Simulation summary

When Ru7Ta (Fm-3m) is calculated with SevenNet-0 (machine-learned potential), the G_Hill is 28.08 GPa, the polycrystalline Young's modulus (Hill) is 81.42 GPa, the single-crystal elastic constant C11 is 302.9 GPa, the single-crystal elastic constant C12 is 255.2 GPa, the single-crystal elastic constant C44 is 31.30 GPa and the Poisson's ratio (Voigt–Reuss–Hill average) is 0.450.
When GaAlIn2Se6 (R3m) (+1.5% uniaxial deformation along [11-20], cell otherwise fixed) is calculated with PET-MAD-S 1.6+D3(BJ) (machine-learned potential), the total energy per atom referenced to zero strain is 1.625 meV/atom and the σ (uniaxial, tension positive) is 1.359 GPa.
We ran MACE-MPA-0 (machine-learned potential) on RuCoCuAl (P4mm) (+3% shear strain between [001] and [110]) and found that its total energy per atom referenced to zero strain is 4.379 meV/atom and its tangential stress is 3.746 GPa.
We ran DFT-HSE06 on monoclinic TaBiBa2O6 and found that its average volume per atom is 15.7 Å^3/atom.
When CuPtCr2 (P4/mmm) is calculated with HSE12, the electronic density of states near the Fermi level (within about 0.4 eV) is 0.493 states/eV per atom and the largest on-site spin moment is 3.865 μB.
When La2RbNaO4 (P-6m2) is calculated with MACE-MPA-0 (machine-learned potential), the average volume per atom is 18.6 Å^3/atom.
We ran DFT-PBEsol on VInCd2As4 (I-4) and found that its lowest zone-centre optic mode frequency (negative when imaginary) is 36.07 1/cm.
We ran DFT (LDA) on PdAg2O2 (Immm) (ε_biax = +1% in the (010) plane) (remark: without LO-TO splitting) and found that its maximum zone-center phonon frequency (no LO-TO splitting) is 489 1/cm.
We ran vdW-DF2 on stannite-type SnHgCu2Te4 (ε_biax = +1.5% in the (100) plane) and found that its theoretical band-gap energy is 0.00 eV.
We ran rev-vdW-DF2 on PtSnTiTe6 (R3) and found that its average volume per atom is 28.4 Å^3/atom.
We ran DFT-HSE06 on BaTeWO6 (P3) and found that its theoretical band-gap energy is 4.38 eV.
When CdMgTe2 (Amm2) (uniaxial strain ∥ [010]: +3%) is calculated with SOGGA, the median ħω of optical transitions is 4.396 eV, the total energy per atom referenced to zero strain is 1.995 meV/atom and the σ (uniaxial, tension positive) is 0.680 GPa.
We ran PBEsol+U on Ba2UCrO6 (P4/mmm) (P4/mmm order with 33% unlike pairs) and found that its total magnetic moment per atom is 0.40 μ_B/atom.
When Ni4PtFe2 (Imm2) is calculated with BEEF-vdW, the electronic density of states near the Fermi level (within about 0.2 eV) is 0.988 states/eV per atom, the spin polarisation near the Fermi level is -67.32 % and the largest on-site spin moment is 2.711 μB.
When InCd2AgSe4 (I-42m) is calculated with DFT-PBEsol, the formation enthalpy is -0.46 eV atom⁻¹.
When Cu4RbCsCl4I2 (Pm) is calculated with DFT-r2SCAN, the average volume per atom is 28.0 Å^3/atom.
When Al2Ru3Cr (Cmmm) is calculated with DFT-PBEsol, the lattice constant a is 4.200 Å, the unit-cell edge length b is 12.56 Å, the c-axis lattice parameter is 2.942 Å, the ρ is 8.758 g/cc and the mean nearest-neighbour (NN) spacing is 2.537 Å.
We ran DD-r²SCANH on C3H9ClSi (P21/m) (under an applied pressure of 4 GPa) and found that its theoretical band-gap energy is 9.56 eV.
When Ac4SiGeI4 (P2/m) (ε_biax = +2.4% in the (001) plane) is calculated with rev-vdW-DF2 (remark: doubtful), the average electron effective mass is 0.37 mₑ.
We ran DFT-r2SCAN on ZrTaCr2C4 (P2/m) (remark: not the ground state) and found that its average volume per atom is 10.6 Å^3/atom.
We ran DFT-PBEsol on Nb2SrS6 (P-31m) and found that its reciprocal of the direction-averaged inverse hole effective mass is 0.499 mₑ, its single-crystal elastic constant C11 is 86.55 GPa, its single-crystal elastic constant C12 is 60.16 GPa, its single-crystal elastic constant C13 is 28.93 GPa and its single-crystal elastic constant C33 is 31.11 GPa.
We ran DFT-r2SCAN on copper(I) dicyanamide (Cmcm) (uniaxial strain ∥ [001]: +2%) and found that its theoretical smallest direct gap is 2.811 eV.
We ran DFT-PBEsol on NiYS3 (Pnma) (ε_biax = -2% in the (001) plane) and found that its electronic density of states near the Fermi level (within about 0.4 eV) is 0.505 states/eV per atom, its total energy per atom referenced to zero strain is 1.115 meV/atom and its average in-plane stress (tensile positive) is -0.183 GPa.
We ran MACE-MPA-0 (machine-learned potential) on RhFeTiGe (F-43m) and found that its lowest zone-centre optic mode frequency (negative when imaginary) is 171.8 1/cm.